Relaxed structures from a DFT study of a regular Si-N bond near the interface of Si3N4 on Si(001)

They can include metastable forms and reference structures, such as a clean host or a free molecule. Learned potentials proposed many of the starting structures, and made any amorphous part.

A reaction's end (H20N72Si163), relaxed in r2SCAN:
255
Lattice="11.5491 0 0 0 11.5491 0 0.5542 0.4135 28.1478" pbc="T T T"
H 7.252 2.592 0.041
N 6.909 3.56 0.071
N 11.425 5.035 0.101
Si 6.562 8.928 0.053
N 6.552 10.611 0.149
H 0.129 6.002 0.27
N 4.054 3.93 0.47
N 4.141 0.192 0.577
Si 9.696 0.459 0.788
Si 9.941 4.575 0.983
Si 9.72 8.47 0.972
Si 2.495 3.455 1.153
Si 5.657 3.813 1.228
Si 2.534 11.508 1.247
Si 2.81 7.718 1.336
Si 5.631 11.403 1.42
Si 5.205 7.828 1.558
Si 9.963 2.371 2.208
Si 2.129 5.657 2.353
Si 9.774 6.398 2.385
Si 5.882 5.812 2.528
Si 9.625 10.208 2.484
Si 5.988 1.913 2.574
Si 2.152 9.628 2.585
Si 2.267 1.8 2.71
Si 5.707 9.673 2.942
Si 8.033 2.159 3.723
Si 0.186 6.054 3.709
Si 0.196 2.146 3.785
Si 7.875 6.051 3.779
Si 0.089 9.879 3.774
Si 3.963 5.771 3.902
Si 7.82 9.847 3.956
Si 4.145 1.928 4.059
Si 3.83 9.731 4.229
Si 0.177 4.104 5.113
Si 7.926 4.076 5.118
Si 0.16 0.223 5.195
Si 7.891 0.269 5.228
Si 0.163 7.924 5.15
Si 7.851 7.887 5.247
Si 4.043 3.923 5.309
Si 3.943 7.699 5.33
Si 4.002 0.12 5.498
Si 9.823 4.056 6.52
Si 9.806 0.179 6.604
Si 2.057 4.028 6.567
Si 6.018 4.03 6.564
Si 2.015 7.846 6.623
Si 5.928 7.838 6.604
Si 9.806 7.857 6.56
Si 2.008 0.203 6.691
Si 6.01 0.185 6.688
Si 9.808 2.15 7.921
Si 9.808 5.946 7.941
Si 5.974 2.146 7.983
Si 2.033 2.152 7.99
Si 2.048 5.929 7.964
Si 5.964 5.93 7.962
Si 2.063 9.768 7.979
Si 5.969 9.755 7.978
Si 9.803 9.768 7.956
Si 7.906 2.149 9.32
Si 4.004 2.155 9.297
Si 7.883 5.947 9.316
Si 11.706 5.93 9.342
Si 4.004 5.956 9.287
Si 7.881 9.739 9.344
Si 4.016 9.775 9.308
Si 11.681 2.15 9.354
Si 11.713 9.745 9.356
Si 4.014 0.185 10.596
Si 7.888 0.183 10.606
Si 11.711 0.175 10.63
Si 3.995 4.07 10.682
Si 7.877 4.066 10.718
Si 11.711 4.06 10.747
Si 4.011 7.846 10.699
Si 7.869 7.818 10.743
Si 11.723 7.817 10.749
Si 5.946 0.223 11.923
Si 2.101 0.204 11.958
Si 5.91 4.085 12.044
Si 9.795 11.671 11.97
Si 2.108 4.08 12.099
Si 9.793 4.071 12.096
Si 2.116 7.831 12.122
Si 5.914 7.829 12.101
Si 9.793 7.784 12.111
Si 5.879 2.127 13.313
Si 9.804 2.058 13.269
Si 2.072 9.856 13.331
Si 5.973 9.871 13.278
Si 2.144 2.102 13.352
Si 9.793 9.758 13.357
Si 2.139 5.932 13.602
Si 5.878 5.913 13.561
Si 9.8 5.918 13.597
Si 7.851 2.019 14.528
Si 11.727 2.023 14.593
Si 4.044 10.021 14.574
Si 7.859 9.739 14.678
Si 11.707 9.779 14.714
Si 4.024 2.192 14.791
Si 7.807 5.846 14.921
Si 11.762 5.927 14.988
Si 4.024 5.927 15.117
Si 7.848 11.72 15.924
Si 4.122 8.221 15.976
Si 11.644 11.726 16.021
Si 4.014 0.281 16.127
Si 7.868 3.742 16.075
Si 11.722 3.792 16.094
Si 7.769 7.867 16.148
Si 11.842 7.98 16.246
Si 3.997 3.805 16.571
H 9.614 9.792 17.121
Si 9.684 0.683 17.28
Si 9.802 3.156 17.276
Si 9.742 8.304 17.302
Si 2.361 8.681 17.4
Si 6.029 11.701 17.391
Si 1.994 11.789 17.401
Si 5.908 8.531 17.469
Si 6.173 3.218 17.64
Si 1.812 3.311 17.731
N 6.075 10.133 18.185
N 2.116 10.249 18.262
N 1.631 1.643 18.482
N 6.283 1.552 18.456
N 2.773 7.435 18.553
N 5.66 7.377 18.746
H 6.383 6.665 18.804
N 9.816 4.001 18.864
N 6.654 4.34 18.936
N 1.345 4.528 18.939
H 11.586 7.181 18.904
H 6.813 10.098 18.9
N 4.025 5.099 19.437
Si 4.183 6.833 19.411
N 11.136 9.9 19.434
Si 9.932 11.165 19.396
Si 1.356 7.333 19.544
Si 9.826 8.725 19.603
Si 8.234 4.075 19.655
Si 11.339 4.25 19.757
Si 1.248 10.151 19.793
Si 0.788 1.37 20.05
N 8.75 10.088 20.112
N 10.674 0.875 20.227
Si 6.429 1.689 20.216
Si 5.38 4.303 20.186
Si 2.478 4.893 20.265
H 10.054 1.656 20.413
N 7.834 2.631 20.604
N 1.633 8.734 20.553
N 5.118 2.707 20.704
N 0.513 2.929 20.657
N 1.751 6.332 20.82
N 1.597 11.538 20.809
H 4.005 10.256 20.859
N 9.311 7.775 20.975
H 6.15 8.668 21.011
N 8.404 5.065 21.061
N 4.162 7.172 21.187
N 10.959 5.069 21.268
N 6.006 0.56 21.505
Si 2.584 7.726 21.531
H 6.525 5.805 21.595
Si 8.361 9.228 21.591
N 5.794 5.107 21.661
Si 9.605 6.164 21.665
N 6.634 9.215 21.721
N 3.101 4.374 21.814
N 3.995 10.393 21.872
Si 11.254 3.486 22.045
Si 8.317 3.608 21.977
Si 4.9 1.793 22.159
Si 4.296 5.702 22.212
Si 2.662 11.473 22.228
Si 5.707 10.563 22.279
N 3.184 1.573 22.364
N 9.787 2.771 22.373
H 11.622 8.775 22.483
Si 2.516 3.105 22.835
H 11.023 11.599 22.805
N 11.324 7.987 23.047
N 2.42 8.076 23.117
N 0.832 3.042 23.215
N 8.975 9.557 23.222
N 9.293 6.449 23.393
N 8.015 3.854 23.679
N 5.45 2.021 23.826
Si 9.831 8.105 23.817
N 2.107 10.837 23.806
N 10.897 11.539 23.815
N 8.22 0.954 23.879
Si 9.096 2.435 23.903
N 4.23 5.934 23.917
Si 1.113 7.431 23.935
N 6.051 10.799 23.991
N 1.366 5.787 24.092
H 4.455 7.921 24.191
Si 9.235 11.092 24.184
Si 2.681 9.243 24.319
Si 6.58 0.848 24.448
N 3.09 3.522 24.378
H 0.606 5.276 24.528
Si 8.415 5.368 24.462
Si 2.834 5.198 24.746
N 4.314 8.802 24.675
Si 11.993 2.749 24.839
Si 0.807 11.541 24.773
N 7.047 6.309 24.884
Si 5.507 5.63 25.018
N 10.285 2.557 25.053
Si 4.467 2.779 25.076
N 1.417 8.43 25.332
Si 5.554 9.756 25.289
N 1.29 1.487 25.538
N 10.105 8.398 25.547
N 5.259 4.12 25.794
H 7.499 3.076 25.874
N 11.971 4.087 25.91
N 8.819 10.829 25.86
N 9.173 4.99 25.998
H 8.077 2.692 26.122
N 11.896 10.711 26.142
N 6.528 0.883 26.192
Si 10.319 3.777 26.224
N 3.919 1.71 26.317
N 6.983 8.839 26.288
Si 11.67 9.034 26.26
Si 6.771 7.075 26.444
Si 8.826 9.218 26.354
N 2.832 5.329 26.487
N 4.694 10.523 26.524
N 5.201 6.506 26.569
Si 2.301 1.714 26.947
Si 4.995 0.573 27.002
H 3.974 9.966 26.965
Si 7.979 11.898 27.043
Si 4.457 5.051 27.075
Si 1.436 4.576 27.168
H 10.203 3.272 27.592
Si 8.617 5.119 27.68
N 7.783 6.595 27.702
Si 11.988 11.077 27.82
N 9.003 1.316 27.9
N 2.069 3.18 27.946
N 11.604 9.249 28.028
N 2.025 11.884 28.004
H 8.384 7.33 28.068
H 2.98 8.309 28.053
N 8.849 8.995 28.064

A reaction's end (H20N72Si163), relaxed in r2SCAN:
255
Lattice="11.5491 0 0 0 11.5491 0 0.5542 0.4135 28.1478" pbc="T T T"
N 6.892 3.522 0.017
Si 6.564 8.936 0.039
N 11.414 5.019 0.109
N 6.544 10.622 0.118
H 0.127 5.978 0.305
N 4.065 3.942 0.461
N 4.161 0.22 0.573
Si 9.688 0.365 0.895
Si 9.923 4.556 0.983
Si 9.72 8.438 0.968
Si 2.511 3.46 1.142
Si 5.67 3.795 1.203
Si 2.55 11.523 1.234
Si 2.82 7.72 1.327
Si 5.648 11.403 1.415
Si 5.216 7.822 1.545
Si 9.962 2.341 2.23
Si 2.137 5.658 2.345
Si 9.774 6.375 2.389
Si 5.896 5.799 2.509
Si 9.607 10.137 2.529
Si 5.999 1.909 2.572
Si 2.16 9.634 2.571
Si 2.271 1.807 2.704
Si 5.71 9.664 2.932
Si 8.035 2.144 3.734
Si 0.194 6.045 3.706
Si 0.204 2.144 3.794
Si 7.877 6.036 3.782
Si 0.1 9.868 3.777
Si 3.975 5.763 3.889
Si 7.803 9.813 3.985
Si 4.151 1.925 4.053
Si 3.833 9.726 4.22
Si 0.186 4.101 5.118
Si 7.929 4.064 5.124
Si 0.166 0.216 5.196
Si 7.892 0.252 5.234
Si 0.171 7.913 5.15
Si 4.049 3.919 5.303
Si 3.948 7.691 5.32
Si 7.844 7.859 5.267
Si 4.006 0.115 5.492
Si 9.829 4.051 6.522
Si 9.81 0.17 6.604
Si 2.066 4.024 6.568
Si 6.019 4.021 6.566
Si 2.023 7.836 6.62
Si 5.921 7.822 6.615
Si 9.81 7.848 6.562
Si 2.014 0.194 6.69
Si 6.01 0.175 6.69
Si 9.811 2.143 7.92
Si 9.812 5.939 7.944
Si 2.038 2.145 7.989
Si 5.975 2.137 7.985
Si 2.055 5.923 7.966
Si 5.962 5.918 7.971
Si 5.969 9.746 7.98
Si 2.068 9.76 7.978
Si 9.806 9.76 7.956
Si 4.006 2.148 9.299
Si 7.908 2.143 9.32
Si 4.005 5.947 9.296
Si 7.885 5.942 9.318
Si 11.711 5.924 9.343
Si 7.883 9.733 9.343
Si 4.017 9.768 9.311
Si 11.686 2.144 9.352
Si 11.717 9.739 9.355
Si 4.015 0.179 10.598
Si 7.89 0.177 10.605
Si 11.715 0.169 10.628
Si 3.995 4.062 10.688
Si 7.879 4.06 10.719
Si 11.714 4.054 10.747
Si 4.013 7.84 10.703
Si 7.871 7.813 10.744
Si 11.726 7.811 10.75
Si 5.948 0.219 11.924
Si 2.102 0.2 11.959
Si 5.912 4.08 12.046
Si 9.797 11.666 11.968
Si 2.109 4.074 12.102
Si 9.795 4.067 12.095
Si 2.117 7.827 12.125
Si 5.916 7.825 12.103
Si 9.795 7.78 12.111
Si 5.881 2.122 13.314
Si 9.805 2.054 13.268
Si 2.072 9.852 13.332
Si 5.974 9.867 13.279
Si 2.144 2.097 13.355
Si 9.795 9.755 13.357
Si 2.139 5.928 13.604
Si 5.88 5.91 13.562
Si 9.801 5.915 13.596
Si 7.852 2.016 14.529
Si 11.727 2.019 14.594
Si 4.045 10.019 14.574
Si 7.86 9.736 14.678
Si 11.707 9.777 14.716
Si 4.024 2.189 14.792
Si 7.809 5.844 14.922
Si 11.762 5.924 14.989
Si 4.025 5.925 15.117
Si 7.849 11.717 15.925
Si 4.12 8.22 15.977
Si 11.642 11.724 16.024
Si 4.013 0.278 16.128
Si 7.868 3.739 16.075
Si 11.721 3.789 16.095
Si 7.769 7.865 16.148
Si 11.841 7.978 16.247
Si 3.997 3.804 16.571
H 9.615 9.792 17.121
Si 9.683 0.681 17.283
Si 9.8 3.153 17.277
Si 9.741 8.304 17.303
Si 2.359 8.682 17.401
Si 6.029 11.699 17.39
Si 1.992 11.788 17.404
Si 5.908 8.53 17.468
Si 6.173 3.217 17.64
Si 1.812 3.31 17.73
N 6.074 10.132 18.185
N 2.113 10.249 18.265
N 1.631 1.643 18.484
N 6.281 1.551 18.454
N 2.771 7.437 18.553
N 5.659 7.375 18.744
H 6.381 6.662 18.801
N 9.813 3.999 18.865
N 6.653 4.338 18.937
N 1.343 4.53 18.935
H 11.584 7.185 18.906
H 6.809 10.097 18.903
N 4.023 5.101 19.436
Si 4.181 6.835 19.409
N 11.133 9.9 19.441
Si 9.93 11.166 19.402
Si 1.355 7.335 19.546
Si 9.823 8.725 19.605
Si 8.232 4.07 19.659
Si 11.338 4.252 19.752
Si 1.246 10.153 19.797
Si 0.789 1.373 20.054
N 8.748 10.088 20.115
N 10.675 0.878 20.229
Si 6.423 1.688 20.213
Si 5.377 4.304 20.185
Si 2.476 4.893 20.263
H 10.055 1.66 20.413
N 7.833 2.623 20.604
N 1.632 8.735 20.557
N 5.113 2.708 20.698
N 0.516 2.934 20.658
N 1.751 6.333 20.82
N 1.596 11.539 20.813
H 4.012 10.259 20.872
N 9.301 7.771 20.972
H 6.133 8.668 21.037
N 8.398 5.055 21.069
N 4.162 7.176 21.184
N 10.956 5.076 21.259
N 6.001 0.565 21.502
Si 2.584 7.726 21.532
H 6.521 5.803 21.598
Si 8.355 9.225 21.592
N 5.789 5.107 21.663
Si 9.599 6.161 21.663
N 6.63 9.223 21.734
N 3.098 4.376 21.813
N 3.998 10.399 21.885
Si 11.257 3.5 22.042
Si 8.307 3.597 21.98
Si 4.895 1.799 22.155
Si 4.291 5.706 22.209
Si 2.661 11.475 22.235
Si 5.71 10.576 22.291
N 3.179 1.578 22.367
N 9.792 2.784 22.369
H 11.61 8.766 22.478
Si 2.512 3.111 22.839
H 11.045 11.554 22.811
N 11.317 7.977 23.043
N 2.421 8.071 23.12
N 0.825 3.062 23.221
N 8.975 9.55 23.221
N 9.284 6.436 23.39
N 7.999 3.82 23.692
N 5.456 2.037 23.813
Si 9.825 8.094 23.817
N 2.106 10.83 23.807
N 10.905 11.519 23.821
N 8.234 0.947 23.852
Si 9.11 2.421 23.889
N 4.216 5.952 23.912
Si 1.107 7.433 23.935
N 6.064 10.826 24.001
N 1.352 5.789 24.104
H 4.452 7.925 24.23
Si 9.239 11.083 24.177
Si 2.68 9.244 24.316
Si 6.602 0.884 24.445
N 3.092 3.534 24.376
Si 8.383 5.354 24.446
H 0.59 5.28 24.539
Si 2.828 5.207 24.745
N 4.315 8.822 24.686
Si 11.993 2.742 24.842
Si 0.815 11.534 24.783
N 7.032 6.32 24.861
Si 5.493 5.649 25.01
N 10.28 2.517 25.064
Si 4.481 2.8 25.064
N 1.411 8.441 25.326
Si 5.568 9.771 25.283
N 1.343 1.486 25.488
N 10.105 8.399 25.544
N 5.25 4.145 25.786
N 11.938 4.07 25.932
N 8.817 10.834 25.852
N 9.12 4.949 25.966
N 6.601 1.009 26.193
Si 10.275 3.759 26.211
N 11.89 10.723 26.171
N 3.953 1.728 26.307
N 6.991 8.839 26.279
Si 11.669 9.037 26.262
Si 8.827 9.221 26.349
Si 6.772 7.077 26.432
N 2.82 5.348 26.485
N 4.757 10.58 26.515
N 5.194 6.526 26.562
Si 2.334 1.707 26.919
Si 5.058 0.63 27.002
H 4.053 10.037 26.996
Si 8.017 11.922 27.044
Si 4.452 5.067 27.067
Si 1.431 4.579 27.165
H 11.277 1.831 27.317
H 10.001 3.3 27.568
Si 8.604 5.086 27.657
N 7.784 6.575 27.682
H 11.735 2.205 27.772
N 2.11 3.189 27.923
Si 12.008 11.036 27.867
N 9.057 1.265 27.952
H 2.994 8.312 28.043
N 11.615 9.207 28.031
N 2.042 11.887 27.99
H 7.786 2.968 28.124
H 8.377 7.302 28.071
N 8.85 8.993 28.06

A reaction's end (H20N72Si163), relaxed in r2SCAN:
255
Lattice="11.5491 0 0 0 11.5491 0 0.5542 0.4135 28.1478" pbc="T T T"
N 8.504 0.781 0.032
H 7.787 6.93 0.002
Si 6.568 9.093 0.038
N 6.507 10.766 0.041
H 7.266 2.616 0.081
N 6.897 3.571 0.058
N 11.43 5.035 0.117
H 0.158 5.986 0.325
N 4.055 3.951 0.471
N 4.118 0.214 0.572
Si 9.78 0.385 0.985
Si 9.945 4.553 0.982
Si 9.723 8.475 0.979
Si 2.499 3.462 1.151
Si 5.658 3.84 1.228
Si 2.836 7.737 1.333
Si 2.529 11.522 1.252
Si 5.641 11.467 1.378
Si 5.238 7.885 1.513
Si 10.004 2.375 2.266
Si 2.145 5.673 2.351
Si 9.768 6.385 2.375
Si 5.897 5.856 2.503
Si 5.994 1.946 2.579
Si 2.178 9.637 2.593
Si 9.704 10.136 2.585
Si 2.27 1.814 2.719
Si 5.749 9.724 2.906
Si 8.044 2.164 3.731
Si 0.196 6.06 3.705
Si 0.224 2.164 3.833
Si 7.879 6.058 3.781
Si 0.152 9.848 3.836
Si 3.984 5.794 3.89
Si 7.837 9.844 3.977
Si 4.155 1.946 4.062
Si 3.877 9.748 4.212
Si 0.2 4.124 5.136
Si 7.935 4.081 5.123
Si 0.185 0.223 5.219
Si 7.907 0.275 5.236
Si 0.194 7.901 5.184
Si 4.059 3.944 5.304
Si 3.968 7.717 5.322
Si 7.859 7.885 5.261
Si 4.021 0.131 5.496
Si 9.834 4.067 6.526
Si 9.821 0.182 6.614
Si 2.082 4.046 6.579
Si 6.028 4.036 6.569
Si 2.05 7.841 6.636
Si 5.94 7.837 6.616
Si 9.818 7.859 6.571
Si 2.033 0.205 6.703
Si 6.025 0.189 6.693
Si 9.819 2.156 7.925
Si 5.985 2.15 7.987
Si 2.052 2.16 7.993
Si 2.075 5.934 7.984
Si 5.973 5.931 7.974
Si 9.817 5.95 7.952
Si 2.079 9.768 7.987
Si 5.979 9.758 7.984
Si 9.813 9.771 7.964
Si 4.017 2.157 9.305
Si 7.916 2.153 9.325
Si 7.892 5.949 9.326
Si 11.72 5.935 9.346
Si 4.022 5.955 9.309
Si 4.028 9.774 9.318
Si 11.695 2.155 9.354
Si 7.89 9.741 9.35
Si 11.724 9.747 9.36
Si 4.021 0.187 10.602
Si 7.894 0.186 10.61
Si 11.72 0.179 10.631
Si 4.005 4.067 10.695
Si 7.883 4.066 10.726
Si 11.721 4.063 10.75
Si 4.021 7.848 10.711
Si 7.874 7.82 10.75
Si 11.731 7.819 10.754
Si 5.952 0.224 11.929
Si 2.106 0.205 11.962
Si 9.802 11.672 11.971
Si 2.114 4.079 12.105
Si 5.918 4.083 12.055
Si 9.801 4.072 12.098
Si 2.121 7.831 12.129
Si 5.92 7.829 12.111
Si 9.8 7.783 12.114
Si 5.881 2.124 13.321
Si 9.808 2.058 13.271
Si 2.073 9.856 13.334
Si 5.975 9.871 13.284
Si 2.145 2.102 13.359
Si 9.796 9.758 13.358
Si 2.141 5.93 13.608
Si 5.88 5.912 13.568
Si 9.803 5.918 13.599
Si 7.854 2.018 14.53
Si 11.727 2.021 14.599
Si 4.043 10.02 14.578
Si 7.861 9.736 14.679
Si 11.707 9.777 14.716
Si 4.023 2.191 14.796
Si 7.81 5.844 14.923
Si 11.763 5.922 14.992
Si 4.024 5.924 15.122
Si 7.847 11.716 15.922
Si 4.115 8.22 15.98
Si 11.638 11.721 16.024
Si 4.005 0.278 16.131
Si 7.867 3.741 16.075
Si 11.716 3.788 16.102
Si 7.763 7.863 16.148
Si 11.838 7.976 16.246
Si 3.991 3.803 16.576
H 9.609 9.784 17.131
Si 9.677 0.677 17.283
Si 9.793 3.152 17.284
Si 9.736 8.294 17.299
Si 2.351 8.679 17.403
Si 6.024 11.698 17.382
Si 1.984 11.783 17.407
Si 5.902 8.53 17.471
Si 6.169 3.22 17.636
Si 1.803 3.303 17.739
N 6.069 10.133 18.182
N 2.103 10.244 18.269
N 6.279 1.551 18.441
N 1.615 1.634 18.488
N 2.762 7.434 18.557
H 6.373 6.664 18.806
N 5.652 7.38 18.752
N 9.802 3.994 18.873
N 6.65 4.337 18.938
N 1.335 4.518 18.948
H 11.574 7.171 18.904
H 6.807 10.098 18.897
N 4.016 5.104 19.433
Si 4.173 6.836 19.413
N 11.119 9.884 19.439
Si 9.913 11.147 19.394
Si 1.344 7.326 19.546
Si 9.817 8.701 19.601
Si 8.223 4.06 19.669
Si 11.326 4.241 19.763
Si 1.23 10.142 19.796
Si 0.762 1.36 20.052
N 8.732 10.061 20.103
N 10.649 0.856 20.234
Si 6.408 1.683 20.198
Si 5.369 4.304 20.178
Si 2.472 4.892 20.265
H 10.028 1.638 20.416
N 7.817 2.61 20.607
N 1.614 8.726 20.558
N 5.096 2.705 20.675
N 0.486 2.915 20.658
N 1.738 6.326 20.823
H 3.957 10.247 20.846
N 1.567 11.528 20.814
N 9.287 7.746 20.972
H 6.104 8.642 21.002
N 8.387 5.035 21.087
N 4.149 7.174 21.19
N 10.946 5.061 21.271
N 5.965 0.551 21.472
Si 2.568 7.719 21.535
H 6.53 5.781 21.601
Si 8.321 9.19 21.563
N 5.781 5.102 21.657
Si 9.588 6.137 21.675
N 6.597 9.2 21.698
N 3.1 4.377 21.813
N 3.96 10.384 21.859
Si 11.234 3.476 22.05
Si 8.297 3.57 21.994
Si 4.869 1.796 22.127
Si 4.291 5.703 22.214
Si 5.674 10.557 22.247
Si 2.639 11.473 22.225
N 3.157 1.575 22.346
N 9.772 2.76 22.388
H 11.594 8.771 22.5
Si 2.513 3.113 22.832
H 11.083 11.554 22.759
N 11.302 7.981 23.063
N 2.398 8.071 23.12
N 0.835 3.062 23.206
N 8.935 9.523 23.203
N 9.283 6.415 23.409
N 7.98 3.8 23.706
N 8.188 0.91 23.777
N 5.423 2.043 23.78
Si 9.806 8.074 23.826
N 2.095 10.835 23.812
N 10.904 11.497 23.763
Si 9.079 2.393 23.925
N 4.225 5.938 23.919
Si 1.097 7.433 23.949
N 6.018 10.806 23.952
Si 9.225 11.081 24.03
N 1.348 5.793 24.129
H 4.463 7.931 24.145
Si 2.678 9.244 24.312
Si 6.539 0.861 24.396
N 3.076 3.524 24.384
Si 8.39 5.317 24.473
H 0.593 5.285 24.584
N 4.312 8.798 24.649
Si 12.02 2.764 24.83
Si 2.831 5.202 24.755
Si 0.794 11.541 24.774
N 7.051 6.31 24.882
N 10.332 2.503 25.004
Si 5.505 5.641 25.023
Si 4.468 2.782 25.075
N 1.405 8.458 25.335
Si 5.529 9.784 25.263
N 1.292 1.479 25.528
N 10.085 8.412 25.554
N 5.242 4.137 25.795
N 8.971 10.912 25.843
N 11.932 4.064 25.944
N 9.127 4.875 25.989
N 6.438 0.881 26.117
H 8.433 1.925 26.089
Si 10.277 3.661 26.236
N 7.01 8.906 26.235
N 11.807 10.742 26.161
H 9.937 11.133 26.164
N 3.906 1.708 26.306
Si 11.662 9.036 26.273
Si 6.786 7.114 26.428
Si 8.806 9.229 26.36
N 2.822 5.338 26.495
N 4.638 10.504 26.504
N 5.215 6.53 26.572
Si 2.302 1.714 26.94
Si 4.969 0.548 26.99
Si 8.016 0.744 26.957
H 3.952 9.917 26.959
Si 4.454 5.072 27.076
Si 1.424 4.572 27.175
H 10.117 3.105 27.58
N 7.85 6.623 27.638
Si 8.623 5.106 27.657
N 2.073 3.177 27.947
Si 12.011 11.062 27.871
N 11.619 9.231 28.033
N 2.035 11.874 27.99
H 2.982 8.33 28.056
N 8.847 9.095 28.069
